First-principles data

Sc10Ge3As3 (P-62m, No. 189) by r2SCAN → bulk modulus 93 GPa
TaNb14Ge (P4/mmm, No. 123) by r2SCAN → absorption of a small sphere in water (400 to 700 nm) 13 μm²/μm³, absorption of a small sphere in water (700 to 1350 nm) 3.6 μm²/μm³
KFe3(HPO4)2(H2PO4)F2 (C2/c, No. 15) by HSE06 → theoretical least direct gap 3.84 eV
Sr3TaP3O (Pnma, No. 62) by r2SCAN+SOC → valence spin splitting 0.00 meV, valence spin splitting coefficient α 0.00 eV Å, conduction spin splitting 0.00 meV, conduction spin splitting coefficient α 0.00 eV Å
Y3WO7 (Cmcm, No. 63) by r2SCAN+U → energy above hull 15 meV/atom, density 6.50 g/cm³
Cu4Au2Zn (I4/mmm) by r2SCAN → states at the Fermi level 0.27 per eV per atom
Mn(SO2)2(AsF6)2 (Fdd2, No. 43) by r2SCAN+U → largest spin moment within a sphere 4.29 μB, mean spin splitting in the top 1 eV of filled states 0.001 eV, mean spin splitting in the bottom 1 eV of empty states 0.002 eV, best other order less best altermagnet 0.3 meV per magnetic atom
Cs2HgPdF6 (I4/mmm) by r2SCAN → electrons per atom (filled shells, Cs 5p) 6.0, band centre from the valence band top (filled shells, Cs 5p) -7.26 eV, electrons per atom (filled shells, Hg 5d) 9.8, band centre from the valence band top (filled shells, Hg 5d) -5.92 eV, electrons per atom (filled shells, Pd 4d) 8.4, band centre from the valence band top (filled shells, Pd 4d) -1.39 eV
Rb2PuF6 (P-3m1, No. 164) by HSE06 → theoretical band gap 3.96 eV
K2SiSeS2 (C2/m) by r2SCAN+rVV10 → electrons per atom (filled shells, K 3p) 6.0, band centre from the valence band top (filled shells, K 3p) -13.06 eV, electrons per atom (filled shells, Si 3p) 2.2, electrons per atom (filled shells, Se 4p) 4.9, band centre from the valence band top (filled shells, Se 4p) -1.18 eV, electrons per atom (filled shells, S 3p) 4.9
Ni4Al3Si (P4/mmm, No. 123) by r2SCAN → nearest neighbours (Ni–Si) 2.38 Å, nearest neighbours (Ni–Al) 2.46 Å
Sr2Ag5Ga3 (P-4m2, No. 115) by r2SCAN → mean Bader charge (Sr) 1.41 e, mean Bader charge (Ag) -0.41 e, mean Bader charge (Ga) -0.25 e
YScAgAu (P4mm, No. 99) by r2SCAN → wavelength (dip in reflectance) 470 nm, reflectance (dip in reflectance) 28 %
RaCoAm2S5 (I4/mcm) by r2SCAN → resistivity times mean free path along worst axis 127 ×10⁻¹⁶ Ω m², spin polarisation of current 100 %
perovskite LuGaO3 by r2SCAN → distance to the next valence band 0.00 eV
magnesium monosulfide (P63/m, No. 176) by r2SCAN+rVV10 → nearest neighbours (Mg–S) 2.40 Å